Calculated properties

| Crystal | Symmetry | Theory | Result |
|---|---|---|---|
| As1 In1 Si1 | Imm2, #44 | r²SCAN+rVV10 | formation energy per atom -0.15 eV per atom |
| Mg1 Se4 Zn3 | P-43m, #215 | DD-RSH-CAM with spin-orbit coupling | calculated DD-RSH-CAM minimum direct gap minus fundamental gap 0.00 eV |